## aqueous cleavage of the In-O bond of In(OH)2(H2O)-OSn(OH)3 (a cluster model of an oxide of In, Ga, Zn or Sn, such as IGZO or ITO) by H3PO4, plus 3 explicit H2O, etchant conc. 1 M, route beginning with attachment of the incoming group to the metal
ωB97M-V/C-PCM//B3LYP-D4 results
remark: this method missed its lab check; the metal has fewer neighbors than in many solids, so may react far more easily than its film; the metal may hold too few waters; ωB97M-V's barriers on metals are below measured ones; forms with a further bridge, which can be much lower, were left out
free energy of activation ΔG_act (25 °C, max. rise from reactants or any prior minimum): 39.4 kJ mol⁻¹
log10 of the pseudo-first-order Eyring rate constant per bond in s⁻¹ at 25 °C and 1 mol/L etchant: 5.9

## aqueous-phase H₂O₂/NH₃ oxidation of the Si–Si bond in a SiH₂(SiH₃)-SiH₃ cluster representing silicon, 3 further explicit waters, etchant at 1 mol/L, its parts already together, an alternative to the lowest path found, one-step oxidation
DLPNO-CCSD(T)/CBS//B3LYP-D4 plus ωB97M-V/SMD solvation results
remark: this method missed its lab check
free energy of activation ΔG_act (25 °C, max. rise from reactants or any prior minimum): 83.2 kJ mol⁻¹

## the aqueous cleavage of the Al-N bond of Al(OH)2(H2O)-NHAl(OH)2(H2O) (a cluster model of AlN) by HF2⁻, 3 further explicit waters, etchant at 1 mol/L, a path on which the metal first binds the new group
LC-ωPBE-D3(BJ)/SMD//B3LYP-D4 results
remark: this method missed its lab check; the metal has fewer neighbors than in many solids, so may react far more easily than its film; the metal may hold too few waters; ωB97M-V's barriers on metals are below measured ones; forms with a further bridge, which can be much lower, were left out
free energy of activation ΔG_act (25 °C, max. rise from reactants or any prior minimum): 46.0 kJ mol⁻¹
log10 of the pseudo-first-order Eyring rate constant per bond in s⁻¹ at 25 °C and 1 mol/L etchant: 4.7

## rupture of the Si–N linkage of Si(NH₂)(OH)₂–NH₂ (a molecular model of silicon nitride) by HF and H₃O⁺ acting together in water, 3 more waters included explicitly, 1 mol dm⁻³ etchant with its components already associated, proceeds associatively
PBE0-D3(BJ)/SMD//B3LYP-D4 results
remark: this method missed its lab check; ωB97M-V's Si-N barriers are far below those from measured etch rates
free energy of activation ΔG_act (25 °C, max. rise from reactants or any prior minimum): 48.4 kJ mol⁻¹
decadic logarithm of the Eyring–Polanyi rate per bond in s⁻¹ at 25 °C with the pre-formed etchant complex at 1 mol dm⁻³: 4.3

## the aqueous cleavage of the Si-N bond of Si(NHSiH3)2F-NHSiH3 (a cluster model of silicon nitride) by F⁻ with NH4⁺, 3 further explicit waters, etchant at 1 mol/L, its parts already together, associative path
ωB97M-V/SMD//B3LYP-D4 results
remark: this method missed its lab check; ωB97M-V's Si-N barriers are far below those from measured etch rates
free energy of activation ΔG_act (25 °C, max. rise from reactants or any prior minimum): 42.7 kJ mol⁻¹
decadic logarithm of the Eyring–Polanyi rate per bond in s⁻¹ at 25 °C with the pre-formed etchant complex at 1 mol dm⁻³: 5.3

## aqueous reaction between the HF₂⁻ anion and Si(OH)₃-CH₂CH₂SiH₃ (a cluster analogue of SiC or SiCO) that breaks the Si–C linkage, 3 further explicit waters, etchant at 1 mol/L, an alternative to the lowest path found, dissociative path
ωB97M-V/SMD//B3LYP-D4 results
remark: this method missed its lab check; the vibrations don't confirm a saddle
free energy of activation ΔG_act (25 °C, max. rise from reactants or any prior minimum): 185.1 kJ mol⁻¹

## the aqueous cleavage of the Si-N bond of SiF3-NHSiH3 (a cluster model of silicon nitride) by HCl, 3 further explicit waters, etchant at 1 mol/L, its parts already together, associative path
ωB97M-V/C-PCM//B3LYP-D4 results
remark: this method missed its lab check; ωB97M-V's Si-N barriers are far below those from measured etch rates
effective activation Gibbs energy at 25 °C (maximum rise above the lowest preceding minimum, reactants and off-path minima included): 72.1 kJ mol⁻¹
decadic logarithm of the Eyring–Polanyi rate per bond in s⁻¹ at 25 °C with the pre-formed etchant complex at 1 mol dm⁻³: 0.2

## H₃PO₄-induced scission of the Si–O linkage of Si(OH)F₂-OH in the aqueous phase, 3 additional explicit H₂O, etchant at 1 mol L⁻¹, associative reaction path
PBE0-D3(BJ)/SMD//B3LYP-D4 results
remark: this method missed its lab check
free energy of activation ΔG_act (25 °C, max. rise from reactants or any prior minimum): 34.5 kJ mol⁻¹
log10 of the pseudo-first-order Eyring rate constant per bond in s⁻¹ at 25 °C and 1 mol/L etchant: 6.7